Simulation summary

RPBE//rev-vdW-DF2 predicts that HfI₄(g) + 5 SiHCl₃(g) → HfSi(s) + 4 SiCl₃I(g) + H₂(g) + 3 HCl(g) (remark: this method missed its lab check, putting depositions too far uphill) has an electronic reaction energy of 3.65 eV, a reaction free energy with each gas at 1 bar (200 °C) of 2.56 eV, a reaction free energy with each gas at 1 bar (300 °C) of 2.35 eV and a reaction free energy with each gas at 1 bar (400 °C) of 2.15 eV. RPBE//rev-vdW-DF2 predicts that the reaction 7/5 WO2Cl2(g) + 4/5 SiH(CH3)3(g) → W(s) + 2/5 WOCl3(g) + 4/5 SiCl2(g) + 12/5 CO(g) + 4 H2(g) (remark: this method missed its lab check, putting depositions too far uphill) has an electronic reaction energy of 6.89 eV, a reaction free energy with each gas at 1 bar (200 °C) of 2.70 eV, a reaction free energy with each gas at 1 bar (300 °C) of 1.99 eV and a reaction free energy with each gas at 1 bar (400 °C) of 1.28 eV.